Within PW6B95-D3(BJ)//ωB97X-D3(BJ), the gas-phase ligand exchange MnCp2 + AlH3 → MnHCp + AlH2Cp (remark: not checked against measurements; a ground state's spin is unsure) is found to have a reaction enthalpy at 298 K of 24.7 kJ/mol.

the ligand-exchange pathway from Ta(CH3O)5 + Al(CH3)3 to Ta(CH3O)4(CH3) + Al(CH3O)(CH3)2 in the gas phase was studied in PBE0-D3(BJ)//ωB97X-D3(BJ) (remark: not checked against measurements), where its reaction enthalpy at 298 K equals 0.3 kJ/mol.

the gas-phase protolysis AlH(CH3)2 + HN(CH3)2 → AlH(N(CH3)2)(CH3) + CH4 was studied in PW6B95-D3(BJ)//ωB97X-D3(BJ), where its reaction enthalpy at 298 K equals -103.6 kJ/mol.

the gas-phase ligand exchange Ta(CH3)Cl4 + Al(CH3)3 → Ta(CH3)2Cl3 + Al(CH3)2Cl was studied in CCSD(T)//ωB97X-D3(BJ) (remark: not checked against measurements), where its reaction enthalpy at 298 K equals -36.4 kJ/mol.